Formula, Symmetry, Case, Functional, a-axis length [Å], Lattice parameter c [Å], Volumetric mass density [g cm⁻³], Mean nearest-neighbour distance [Å], min. Bi–1NN distance [Å], Largest Bi–ligand distance in the first coordination shell [Å]
tetragonal SrSnBi2, "I4/mmm, #139", +0.8% [110] uniaxial strain, PBEsol, 4.853, 20.57, 8.561, 3.422, 3.419, 3.612